Computed values

Crystal; Space group; Case; Theory; Total magnetic moment per atom [μ_B/atom]; experimental value
lanthanum manganite; Pm3̄m; -; DFT-LDA; 0.7; -
Co₂NiAg; P3m1; -1% uniaxial strain along [0001]; GGA-PBEsol; 1.0; -
FePtNi₂; Pmm2; -; LAK; 1.3; -
VPtS₄; P2/m; at 6 GPa; GGA-PBE; 0.2; -
KLiMn₂O₄; Pmm2; -; GGA-PBE; 1.0; -
Bi₂MnFeO₆; R3; -3% biaxial strain in the (0001) plane; DFT-LDA; 0.7; -
CrBiMoSb3; Pm; -2.4% uniaxial strain along [100]; PW91; 0.8; -
AuNi3; R-3m; on the lattice of AuCu3; GGA-PBE; 0.4; unstrained Ni0.75Au0.25 (alloy, Fm-3m): saturation moment per atom = 0.32 μB (quenched solid solution, from saturation magnetisation extrapolated to 0 K)
Mn₃SnN; Pm3̄m; on the lattice of Mn3GaN; GGA-PBE; 0.5; unstrained Mn3SnN (perovskite, Pm-3m): saturation moment per atom = 0.396 μB (ferromagnetic, per Mn atom)
Mo3ReS8; P-6m2; -; DFT-LDA; 0.0; -
WVSe₄; -; two-dimensional structure; vdW-DF-C09; 0.1; -
Fe₅Co₂MnNi₂; P4/mmm; -2% uniaxial strain along [100]; GGA-PBEsol; 1.9; -